Calculated properties

r2SCAN meta-GGA gives the tetragonal FeRh3Al4(104) surface (P4/mmm) a work function φ of 4.83 eV.
r²SCAN+rVV10 predicts that the tetragonal ordered BeTe0.75Se0.25(102) surface (I-42m) has a surface energy of 0.59 J/m^2.